First-principles data

clean Rh(111), ordered monolayer of the thiol C11H25NS (R-SH → RS* + ½ H2, R = 11-aminoundecyl) by BEEF-vdW on rev-vdW-DF2 geometries (remark: this kind of calculation missed its lab check) → grafting density giving the lowest per-molecule energy (of 4.02, 4.6 and 5.36) 5.36 molecules/nm²
clean Ni(111), ordered monolayer of the phosphonic acid C8H19O3P (R-PO(OH)2 → RPO3H* + ½ H2, R = octyl) by r2SCAN+rVV10 on rev-vdW-DF2 geometries (remark: this kind of calculation missed its lab check) → grafting density giving the lowest per-molecule energy (of 3.21, 3.85 and 4.81) 4.81 molecules/nm²